First-principles data

formula & symmetry & case & theory & formation energy per atom [eV atom⁻¹] \\
\hline
orthorhombic Hf1 O4 Sn1 & Cmmm & - & r2SCAN & -2.81 \\
orthorhombic F14 Li4 O7 Re4 Se1 & Pma2 & spin-unpolarized & r2SCAN+rVV10 & -2.26 \\
cubic Pa1 Ru3 & Pm$\bar{3}$m & - & PBE & -0.35 \\
rhombohedral lead chloroplatinate & R$\bar{3}$ & - & r2SCAN+rVV10 & -0.94 \\
tetragonal indium antimonate & P$\bar{4}$2$_1$m & - & optB86b-vdW & -1.60 \\
monoclinic Ca1 Cl4 Ge1 & C2 & - & vdW-DF-cx & -1.74 \\
rhombohedral diprotactinium pentoxide & R$\bar{3}$m & - & PBE & -3.57 \\
rhombohedral Br3 Cd2 Cl1 & R$\bar{3}$m & - & r2SCAN+rVV10 & -1.14 \\